Computed values

When Mg14CoCrO16 (P4/mmm, #123) is calculated with r²SCAN+U, the mean atoms-in-molecules (AIM) charge on Mg is 1.74 e, the mean atoms-in-molecules (AIM) charge on Co is 0.98 e, the mean atoms-in-molecules (AIM) charge on Cr is 1.64 e and the mean atoms-in-molecules (AIM) charge on O is -1.69 e.
When PuH2Br6 (C2/c, #15) is calculated with r²SCAN+rVV10, the mean atoms-in-molecules (AIM) charge on Pu is 2.06 e, the mean atoms-in-molecules (AIM) charge on H is 0.18 e and the mean atoms-in-molecules (AIM) charge on Br is -0.40 e.
When BaAc2ZnO5 (I4/mcm) is calculated with r²SCAN, the mean atoms-in-molecules (AIM) charge on Ba is 1.57 e, the mean atoms-in-molecules (AIM) charge on Zn is 1.19 e, the mean atoms-in-molecules (AIM) charge on Ac is 2.20 e and the mean atoms-in-molecules (AIM) charge on O is -1.43 e.
When Hf4Nb2C3S3 (C2/c, #15) is calculated with r²SCAN, the mean atoms-in-molecules (AIM) charge on Hf is 1.88 e, the mean atoms-in-molecules (AIM) charge on Nb is 1.47 e, the mean atoms-in-molecules (AIM) charge on C is -2.12 e and the mean atoms-in-molecules (AIM) charge on S is -1.36 e.
We ran r²SCAN on Hf6FeSn2 (P-62m, #189) and found that its mean atoms-in-molecules (AIM) charge on Hf is 0.91 e, its mean atoms-in-molecules (AIM) charge on Fe is -2.18 e and its mean atoms-in-molecules (AIM) charge on Sn is -1.65 e.
We ran r²SCAN+U on AgMgPuCl6 (P-31c, #163) and found that its mean atoms-in-molecules (AIM) charge on Ag is 0.68 e, its mean atoms-in-molecules (AIM) charge on Mg is 1.74 e, its mean atoms-in-molecules (AIM) charge on Pu is 2.07 e and its mean atoms-in-molecules (AIM) charge on Cl is -0.75 e.
We ran r²SCAN on La4Co2Ag (Cmcm, #63) and found that its mean atoms-in-molecules (AIM) charge on La is 0.96 e, its mean atoms-in-molecules (AIM) charge on Co is -1.26 e and its mean atoms-in-molecules (AIM) charge on Ag is -1.32 e.
We ran r²SCAN on Ba2In4Ga3Bi (P-4m2, #115) and found that its mean atoms-in-molecules (AIM) charge on Ba is 1.27 e, its mean atoms-in-molecules (AIM) charge on In is -0.16 e, its mean atoms-in-molecules (AIM) charge on Ga is -0.46 e and its mean atoms-in-molecules (AIM) charge on Bi is -0.54 e.
When Nb6Mn5Ru (Immm, #71) is calculated with r²SCAN, the mean atoms-in-molecules (AIM) charge on Nb is 0.82 e, the mean atoms-in-molecules (AIM) charge on Mn is -0.68 e and the mean atoms-in-molecules (AIM) charge on Ru is -1.49 e.
When Zr2Nb4Ga3C3 (C2/c, #15) is calculated with r²SCAN, the mean atoms-in-molecules (AIM) charge on Zr is 1.62 e, the mean atoms-in-molecules (AIM) charge on Nb is 1.26 e, the mean atoms-in-molecules (AIM) charge on Ga is -0.82 e and the mean atoms-in-molecules (AIM) charge on C is -1.94 e.
We ran r²SCAN on Ni3Zn (Pm-3m) and found that its mean atoms-in-molecules (AIM) charge on Ni is -0.11 e and its mean atoms-in-molecules (AIM) charge on Zn is 0.32 e.
When η-Mo3Co3C is calculated with r²SCAN, the mean atoms-in-molecules (AIM) charge on Mo is 0.78 e, the mean atoms-in-molecules (AIM) charge on Co is -0.25 e and the mean atoms-in-molecules (AIM) charge on C is -1.58 e.
When Ag2Sc2NpSe6 (C2/m, #12) is calculated with r²SCAN+rVV10, the mean atoms-in-molecules (AIM) charge on Ag is 0.40 e, the mean atoms-in-molecules (AIM) charge on Sc is 1.80 e, the mean atoms-in-molecules (AIM) charge on Np is 1.87 e and the mean atoms-in-molecules (AIM) charge on Se is -1.04 e.
We ran r²SCAN on AgAu4 (C2/m) and found that its mean atoms-in-molecules (AIM) charge on Ag is 0.27 e and its mean atoms-in-molecules (AIM) charge on Au is -0.07 e.
We ran r²SCAN on Fe2IrGe (F-43m) and found that its mean atoms-in-molecules (AIM) charge on Fe is 0.43 e, its mean atoms-in-molecules (AIM) charge on Ir is -1.12 e and its mean atoms-in-molecules (AIM) charge on Ge is 0.26 e.
When SrLaPtAu (Amm2) is calculated with r²SCAN, the mean atoms-in-molecules (AIM) charge on Sr is 1.35 e, the mean atoms-in-molecules (AIM) charge on La is 1.51 e, the mean atoms-in-molecules (AIM) charge on Pt is -1.56 e and the mean atoms-in-molecules (AIM) charge on Au is -1.30 e.
We ran r²SCAN on WNiB2 (Pnma, #62) and found that its mean atoms-in-molecules (AIM) charge on W is 1.18 e, its mean atoms-in-molecules (AIM) charge on Ni is -0.10 e and its mean atoms-in-molecules (AIM) charge on B is -0.54 e.
We ran r²SCAN+rVV10 on C6H6BrFeNO3S2 (P21/c, #14) and found that its mean atoms-in-molecules (AIM) charge on Br is -0.52 e.
We ran r²SCAN on FeCo2Ni (Cmme, #67) and found that its mean atoms-in-molecules (AIM) charge on Fe is 0.35 e, its mean atoms-in-molecules (AIM) charge on Co is -0.04 e and its mean atoms-in-molecules (AIM) charge on Ni is -0.27 e.
We ran r²SCAN+rVV10 on zincblende MgTe and found that its mean atoms-in-molecules (AIM) charge on Mg is 1.61 e and its mean atoms-in-molecules (AIM) charge on Te is -1.61 e.
When AlV2O4 (I41/amd, #141) is calculated with r²SCAN+U, the mean atoms-in-molecules (AIM) charge on Al is 2.56 e, the mean atoms-in-molecules (AIM) charge on V is 1.74 e and the mean atoms-in-molecules (AIM) charge on O is -1.51 e.
We ran r²SCAN on CaNiAsN (P4/nmm, #129) and found that its mean atoms-in-molecules (AIM) charge on Ca is 1.50 e, its mean atoms-in-molecules (AIM) charge on Ni is 0.03 e, its mean atoms-in-molecules (AIM) charge on As is 0.15 e and its mean atoms-in-molecules (AIM) charge on N is -1.68 e.
When Fe3Ge (Pm-3n, #223) is calculated with r²SCAN, the mean atoms-in-molecules (AIM) charge on Fe is 0.18 e and the mean atoms-in-molecules (AIM) charge on Ge is -0.55 e.
We ran r²SCAN on LaNiSb (P-6m2, #187) and found that its mean atoms-in-molecules (AIM) charge on La is 1.54 e, its mean atoms-in-molecules (AIM) charge on Ni is -0.58 e and its mean atoms-in-molecules (AIM) charge on Sb is -0.97 e.